DFT results

| Compound | Symmetry | Case | Theory | Formation energy E<sub>f</sub> [eV] |
|---|---|---|---|---|
| rock-salt scandium(III) nitride | Fm-3m, no. 225 | neutral Sc-site vacancy (VSc), in the scandium-rich limit, using a cell of 32 atoms | PET-OMat-S (machine-learned potential) | 8.9 |